r²SCAN-D4//ωB97X-D3(BJ) gives the gas-phase dissociative ionization e⁻ + ZrCp(OH)2 → ZrCp(OH)⁺ + OH + 2 e⁻ (remark: not checked against measurements) a thermochemical threshold energy at 0 K of 11.23 eV.
CCSD(T)//ωB97X-D3(BJ) predicts that the gas-phase dissociative ionization e⁻ + S(OH)(OEt) → S(OH) + OEt⁺ (rearranged) + 2 e⁻ (remark: not checked against measurements) has a thermochemical threshold energy at 0 K of 9.09 eV.